Compound & Symmetry & Theory & Result \\
\hline
ScNbSi$_{2}$ & P2$_{1}$/m & r²SCAN & density 4.93 g/cm³; energy above competing phases 58 meV/atom; cohesive energy 5.70 eV/atom; states at Fermi level 0.30 per eV per atom \\
Ag4Hg3Sn2Se9 & P1 & r2SCAN+rVV10 & density 6.79 g/cm³; energy above competing phases 28 meV/atom; cohesive energy 2.81 eV/atom \\